Formula & Space group & Theory & Mean Mn-site bond distance (CN = 7) [Å] \\
\hline
monoclinic Mn$_{5}$Co$_{3}$B$_{8}$ & Cm & DFT-r2SCAN & 2.164 \\